Computed values

According to r2SCAN meta-GGA, KNaTeO₃ (#147) has a calculated density of 3.83 g/cm^3, a formation energy with respect to competing phases of 26 meV atom⁻¹ and an E_coh of 3.73 eV atom⁻¹. According to rev-vdW-DF2, Ga₂GeI₈ (#12) has a calculated density of 4.65 g/cm^3 and a formation energy with respect to competing phases of 8 meV atom⁻¹. At the r2SCAN meta-GGA level, Th₂SnPo (#160) shows a calculated density of 9.64 g/cm^3, a formation energy with respect to competing phases of 43 meV atom⁻¹, an E_coh of 5.10 eV atom⁻¹ and an electronic density of states at the Fermi level N(EF) of 0.34 per eV per atom. At the r2SCAN meta-GGA level, LiRe₂Rh₃ (#187) shows a calculated density of 13.64 g/cm^3, a formation energy with respect to competing phases of 92 meV atom⁻¹, an E_coh of 5.60 eV atom⁻¹ and an electronic density of states at the Fermi level N(EF) of 0.99 per eV per atom.